Computed values

Compound, Case, Theory, Remark, a_iso for ⁶⁹Ga [MHz], Gallium-69 principal hyperfine value of least magnitude [MHz], ⁶⁹Ga hyperfine principal value (intermediate in magnitude) [MHz], ⁶⁹Ga hyperfine coupling A_zz (largest-magnitude principal value) [MHz]
Ga₂O₃ with an amorphous structure, "Ga atom (neighbours O at 1.86, 1.88, 1.88 and 1.90 Å; nearest metal Ga at 2.89 Å; 4.12 Å from the defect) at an O vacancy holding one H (charge 0; as H on metal; the missing O was bonded to 2 Ga; nearest metals Ga at 1.2 Å, Ga at 2.2 Å, Ga at 3.2 Å, Ga at 3.5 Å and Ga at 3.5 Å)", LAK on r2SCAN geometries, not checked against measurements; a learned potential made the glass; the isotropic part lacks core polarization; this form is never the stable one in HSE06, 89.0, 86.0, 86.0, 95.0
amorphous InGaZnO4 of low density (4.75 g/cm³), "Ga atom (neighbours O at 1.88, 1.90 and 1.92 Å; nearest metal Ga at 2.81 Å; 1.78 Å from the defect) with the most spin in its sphere at an O vacancy holding two H (charge +1; as H2; the missing O was bonded to 1 Ga and 2 Zn; nearest metals Ga at 1.8 Å, Zn at 2.6 Å, Zn at 2.8 Å, In at 3.1 Å and Ga at 3.7 Å)", LAK on r2SCAN geometries, not checked against measurements; a learned potential made the glass; the structure isn't a minimum in HSE06; the isotropic part lacks core polarization; this form is never the stable one in HSE06, 3029, 2953, 2955, 3180